crystal, symmetry, functional, remark, result
hexagonal Ge3Hf5, P63/mcm, DFT (r2SCAN), -, shear modulus 83 GPa; Young's modulus 208 GPa
R-3m NaYS2(0001) on I4/mmm Cs2HgO2(110), -, r2SCAN+rVV10, -, work per unit area to separate the interface into two free surfaces 0.601 J/m²; d_min (film–substrate) 2.24 Å; interface dipole barrier -0.686 eV
P-6m2 WN(0001) on Pbcm PbO(100), -, r2SCAN+rVV10, this method failed a lab check: work of separation, work per unit area to separate the interface into two free surfaces 1.22 J/m²
"GdSi contact to Si(001), with Te segregated at the interface", -, r2SCAN with HSE06 band edges, this method failed a lab check: a barrier's change on adding atoms; 4f levels left out, n-type Schottky barrier height 0.344 eV; p-type Schottky barrier height 0.775 eV